Calculated properties

At the r2SCAN+U level, Cu3Ge2Nb2O12 (space group P1, triclinic) shows a total magnetic moment per atom of 0.00 Bohr magnetons per atom.
At the r2SCAN+rVV10 level, Ge3Te4 (space group R-3m, rhombohedral) shows an E_exf per unit area of 23.5 meV/Å² and an E_exf (no vdW term) of 6.9 meV/Å².
At the G0W0 from r2SCAN (with r2SCAN's spin-orbit coupling added) level, SnScRbO4 (space group Pm, monoclinic) shows a calculated minimum direct band gap (G0W0+SOC) of 5.43 eV and a calculated offset of the smallest direct gap above the band gap in G0W0 with SOC of 0.22 eV.
According to HSE, PdCs8I6 (space group P4/mmm, tetragonal) has a calculated band gap of 1.17 eV.
According to r2SCAN+rVV10, GeTe (space group R-3m) has an enthalpy of formation of -0.07 eV atom⁻¹. In the lab, GeTe (R3m) shows a formation enthalpy of -7.8 kcal/mol (298 K).
At the r²SCAN level, Ta6Hf6CsGe3C6Cl6 (space group P-62m, hexagonal) shows a crystal density of 8.99 g/cm³, a ΔE vs. competing phases of 97 meV per atom, a crystal binding energy relative to isolated atoms of 6.56 eV atom⁻¹ and a DOS(E_F) of 0.30 per eV per atom.
At the GGA-PBEsol level, AlZn2CuZr2 (space group C2/m, monoclinic) shows a max. atomic moment of 0.41 μ_B, a saturation magnetisation μ_0M_s of 0.17 T, a magnitude of the spin polarization at the Fermi level of 29 % and an energy of the lowest non-ferromagnetic order relative to the ferromagnetic state of 10 meV per magnetic atom.
At the HSE level, TaSbO5 (space group P2/c) shows a calculated band gap of 2.21 eV.
At the r²SCAN level, Ta6CsSi6N15 (space group P-62m, hexagonal) shows a crystal density of 7.54 g/cm³, a ΔE vs. competing phases of 26 meV per atom, a crystal binding energy relative to isolated atoms of 6.56 eV atom⁻¹ and a DOS(E_F) of 0.19 per eV per atom.
According to HSE, ZnF2 (space group I-42d, tetragonal) has a calculated band gap of 6.65 eV. Experiment gives ZnF2 (P42/mnm) a band gap of 7.0 eV.
At the r²SCAN level, Be2SiC2 (space group P-4m2, tetragonal) shows a calculated band gap of 0.89 eV.
At the r²SCAN level, GaTi4Ge (space group P-6, hexagonal) shows a crystal density of 5.62 g/cm³, a ΔE vs. competing phases of 18 meV per atom, a crystal binding energy relative to isolated atoms of 4.79 eV atom⁻¹ and a DOS(E_F) of 0.79 per eV per atom.
According to r2SCAN+D4, TiP2O6F2 (space group P-3m1, trigonal) has an average volume per atom of 12.7 Å^3/atom.
At the the Wannier-Mott model (on r2SCAN's masses and permittivity) level, Sn3GeO8 (space group Immm, orthorhombic) (remark: by the Wannier-Mott model) shows a calculated binding energy of the exciton associated with the optical gap of 0.15 eV.
At the r²SCAN level, Ga6CoFe (space group Cmmm, orthorhombic) shows an enthalpy of formation of -0.15 eV atom⁻¹.
At the DD-r2SCANH with spin-orbit coupling level, LaTaO4 (space group P21) shows a calculated band gap of 5.60 eV.
According to GGA-PBEsol, BiNiSr2 (space group Pnma, orthorhombic) has an enthalpy of formation of -0.49 eV atom⁻¹.
According to r²SCAN, WO3 (space group P1, triclinic) has a bulk modulus B_0 of 39 GPa. As measured, WO3 (P21/c) has a bulk modulus of 27 GPa.
At the r²SCAN level, Ni5Zr (space group P63mc, hexagonal) shows a total magnetic moment per atom of 0.33 Bohr magnetons per atom.
According to r2SCAN+rVV10, Na2BaGeTe4 (space group I-42m) has an average volume per atom of 34.9 Å^3/atom.
According to r²SCAN, CaTi4Sn3O12 (space group R-3) has a crystal density of 4.19 g/cm³, a ΔE vs. competing phases of 72 meV per atom and a crystal binding energy relative to isolated atoms of 5.94 eV atom⁻¹.
According to DD-RSH-CAM with spin-orbit coupling, ZrPbO3 (space group Pnma, orthorhombic) has a calculated band gap of 3.82 eV.
According to r2SCAN+rVV10, the K3SbSe3 (110) surface (space group P213, cubic) has a γ_surf of 0.32 J/m2.
At the r2SCAN+rVV10 level, a neutral Mg vacancy in MgSnBi2 (space group I-42d) shows a vacancy-induced Δμ_tot of 0.00 μ_B.